First-principles data

1. CH3CC(a) → CH2CC(a) + H(a) on the Ru(0001) facet: rev-vdW-DF2 (remark: this method missed its lab check) intrinsic activation energy of the surface step, from the adsorbed reactant 0.74 eV
2. the reaction CH3NH* → CH2NH* + H* on Cu(111): rev-vdW-DF2 (remark: this method missed its lab check) intrinsic activation energy of the surface step, from the adsorbed reactant 1.11 eV
3. reaction MoCpN* → MoN* + (Cp)* on Mo(111): r²SCAN+rVV10//rev-vdW-DF2 (remark: the same calculation in rev-vdW-DF2 missed its lab check; DFT didn't follow the whole path) intrinsic activation energy of the surface step, from the adsorbed reactant 1.06 eV
4. AlH2F* → AlH2* + F* on the Al-terminated Al3Ti(110) surface: r²SCAN+rVV10//rev-vdW-DF2 (remark: the same calculation in rev-vdW-DF2 missed its lab check) intrinsic activation energy of the surface step, from the adsorbed reactant 0.65 eV, transition-state level on the energy profile, with the gas-phase reactant as zero -1.46 eV
5. the reaction CuI* → Cu* + I* on Al-terminated θ-CuAl2(001) precovered with 10.9 Al per nm², 1.46 nm² cell: optB88-vdW//rev-vdW-DF2 (remark: the same calculation in rev-vdW-DF2 missed its lab check on clean surfaces' barriers; an adsorbed state may be short-lived; it may split as it lands; the saddle has no imaginary mode on a rigid slab) intrinsic activation energy of the surface step, from the adsorbed reactant 0.20 eV
6. SiH2* → SiH* + H* on the Si-terminated TaSi2(10-12) surface: rev-vdW-DF2 (remark: this method missed its lab check) intrinsic activation energy of the surface step, from the adsorbed reactant 0.03 eV
7. scission of surface-bound Pt(CH2)(CH3) into surface-bound Pt(CH3) and CH2 on Pt(111): rev-vdW-DF2 (remark: this method missed its lab check) intrinsic activation energy of the surface step, from the adsorbed reactant 0.75 eV
8. reaction Al(EtCp)(CH3)* → Al(CH3)* + (EtCp)* on Al/Ni-terminated NiAl(110): rev-vdW-DF2 (remark: this method missed its lab check) intrinsic activation energy of the surface step, from the adsorbed reactant 0.35 eV
9. bond scission step SiHOC(CH3)(CHC(CH3)(O))* → SiOC(CH3)(CHC(CH3)(O))* + H* on the Ru/Si termination of CsCl-type RuSi(110): optB88-vdW//rev-vdW-DF2 (remark: the same calculation in rev-vdW-DF2 missed its lab check) intrinsic activation energy of the surface step, from the adsorbed reactant 0.97 eV
10. the reaction BC* → B* + C* on Si-terminated tetragonal MoSi2(112): rev-vdW-DF2 (remark: this method missed its lab check; the saddle has no imaginary mode on a rigid slab; the surface itself rearranges) intrinsic activation energy of the surface step, from the adsorbed reactant 1.83 eV
11. NH3(ads) → NH2(ads) + H(ads) on TiSi(210) (Si termination, b < c < a setting): optB88-vdW//rev-vdW-DF2 (remark: the same calculation in rev-vdW-DF2 missed its lab check) intrinsic activation energy of the surface step, from the adsorbed reactant 1.30 eV, transition-state level on the energy profile, with the gas-phase reactant as zero 0.09 eV
12. Si2(ads) → 2 Si(ads) on mixed-terminated (Al/Rh) RhAl(110): r²SCAN+rVV10//rev-vdW-DF2 (remark: the same calculation in rev-vdW-DF2 missed its lab check; an adsorbate's atoms are at most weakly bonded to each other) intrinsic activation energy of the surface step, from the adsorbed reactant 0.09 eV
13. bond scission in Mo(NH)F6* to give MoF6* and NH* on a β-Mo2N(001) slab terminated by Mo and N atoms: RPBE//rev-vdW-DF2 intrinsic activation energy of the surface step, from the adsorbed reactant 0.97 eV
14. elementary step Ta(NH)F3* → Ta(HF)NF2* on the N termination of ε-TaN(10-11): r²SCAN+rVV10//rev-vdW-DF2 (remark: the same calculation in rev-vdW-DF2 missed its lab check; a lower path, on which other bonds change too, may exist; the barrier may be too low, as DFT didn't follow the whole path; a much lower path may exist) intrinsic activation energy of the surface step, from the adsorbed reactant 2.63 eV
15. the reaction SiHN(C(CH3)(NCH(CH3)2))(CH(CH3)2)* → iPr-amd* + SiH* on Si-terminated NiSi2(111), iPr-amd: N,N'-diisopropylacetamidinate: optB88-vdW//rev-vdW-DF2 (remark: the same calculation in rev-vdW-DF2 missed its lab check; the saddle has no imaginary mode on a rigid slab; the saddle is mainly another motion than the bond's breaking) intrinsic activation energy of the surface step, from the adsorbed reactant 0.67 eV
16. conversion of adsorbed cyclopentadiene to surface-bound cyclopentadienyl and atomic hydrogen on the N/Ti-terminated (100) face of TiN: RPBE//rev-vdW-DF2 (remark: the reactant is unbound in this method, so this means little) intrinsic activation energy of the surface step, from the adsorbed reactant 0.69 eV
17. SiFI2* → SiFI* + I* on the Si-terminated Mo3Si(110) surface: rev-vdW-DF2 (remark: this method missed its lab check) intrinsic activation energy of the surface step, from the adsorbed reactant 0.22 eV
18. the reaction Hf(N(CH3)2)3(NH2)* → Hf(N(CH3)2)3* + NH2* on Hf/N-terminated HfN(100): optB88-vdW//rev-vdW-DF2 (remark: the same calculation in rev-vdW-DF2 missed its lab check) intrinsic activation energy of the surface step, from the adsorbed reactant 1.18 eV
19. elementary step *SiO → *O + *Si on Rh(111): rev-vdW-DF2 (remark: this method missed its lab check) intrinsic activation energy of the surface step, from the adsorbed reactant 1.03 eV, transition-state level on the energy profile, with the gas-phase reactant as zero -1.86 eV
20. the reaction star-C4* → CCC* + C* on Al-terminated RuAl(100), star-C4: three bare carbon atoms around a fourth: optB88-vdW//rev-vdW-DF2 (remark: the same calculation in rev-vdW-DF2 missed its lab check) intrinsic activation energy of the surface step, from the adsorbed reactant 0.36 eV
21. reaction Ir(acac)(CO)* → Ir(CO)* + acac* on Si-terminated IrSi(011) (axes b < a < c), acac: acetylacetonate: r²SCAN+rVV10//rev-vdW-DF2 (remark: the same calculation in rev-vdW-DF2 missed its lab check; the barrier may be far too high, as the path may not begin at the reactant's lowest pose) intrinsic activation energy of the surface step, from the adsorbed reactant 1.88 eV
22. the reaction CH3CH2CH2C* → CH3CH2CHC* + H* on Si-terminated NbSi2(10-12): rev-vdW-DF2 (remark: this method missed its lab check) intrinsic activation energy of the surface step, from the adsorbed reactant 0.79 eV
23. SiI2CH3(ads) → CH3(ads) + SiI2(ads) on ZrSi2(021) (Si termination, axis order c < a < b): optB88-vdW//rev-vdW-DF2 (remark: the same calculation in rev-vdW-DF2 missed its lab check; only an estimate, as no saddle converged) intrinsic activation energy of the surface step, from the adsorbed reactant 1.56 eV
24. SiHCl3* → SiCl3* + H* on Ni/Si-terminated NiSi(111): RPBE//rev-vdW-DF2 (remark: the reactant is unbound in this method, so this means little) intrinsic activation energy of the surface step, from the adsorbed reactant 0.51 eV